Simulation summary

At the HSE06 on r²SCAN geometries level, a Ga atom (bonded to 5 O; 3.80 Å from the defect) at an O vacancy holding one H (charge -1; as H on metal; the missing O was bonded to 1 In, 1 Ga and 1 Zn; nearest metals In at 1.9 Å, Ga at 2.1 Å, Zn at 2.1 Å, Ga at 2.8 Å and Ga at 3.2 Å) in non-crystalline InGaZnO4 (remark: such values missed their lab check; a learned potential made the glass; it may ionize in a larger cell; metals trap two of the electrons, and in HSE06 such forms are almost never as stable as charge +1) shows a ⁷¹Ga QCC (C_Q) of -18.4 MHz.